r2SCAN gives Ba3 Bi2 O6 in I4/mmm a theoretical electronic band gap of 0.7 eV.